Crystal & Space group & Functional & Remark & Volume [Å³/atom] \\
\hline
monoclinic Na2CdSiSe2S2 & No. 5 & AM05 & - & 22.4 \\
orthorhombic Ti2VTa3Ge3 & No. 38 & r2SCAN & - & 16.0 \\
Ga4TaNb3O16 & C2 & PBEsol & - & 10.6 \\
tetragonal ScTi2Ga4 & No. 139 & r2SCAN & - & 16.7 \\
tetragonal BaY2O2 & No. 139 & r2SCAN & - & 29.2 \\
tetragonal ordered MgZr0.5Ti0.5 & No. 99 & EAM (force field) & doubtful: it relaxed to a cell whose proportions differ from the given one's by over 8% & 21.1 \\
Sc3Ru2PdIn3 & P-62m & PBEsol & - & 18.4 \\
orthorhombic ScAgZrS4 & No. 74 & HSE06 & - & 22.2 \\
hexagonal Zr6IrTeSe & No. 190 & PBEsol & - & 20.3 \\
monoclinic BaScAgSe3 & No. 11 & HSE06 & - & 26.0 \\
tetragonal Nb4Fe2NiPtSn4 & No. 82 & vdW-DF3-opt2 & - & 18.1 \\
monoclinic Sc3As2S & No. 12 & HSE12s & - & 19.5 \\
monoclinic TiAgIn & No. 12 & SevenNet-l3i5 (machine-learned potential) & - & 19.1 \\
tetragonal BaMgBiF & No. 129 & r²SCAN+D3(BJ)-ATM & - & 26.5 \\
SrCa2O3 & P-3m1 & PBEsol & - & 14.7 \\
orthorhombic ordered InAs0.4Sb0.6 & No. 44 & MACE-MPA-0 (machine-learned potential) & - & 33.5 \\